- rhombohedral ordered Ba3Mo0.5W0.5O6 (space group R-3), -2% (10-10) biaxial strain: PBEsol calculated band gap Eg 2.62 eV
- TiNbCo4 (space group R3m): PBEsol calculated band gap Eg 0.00 eV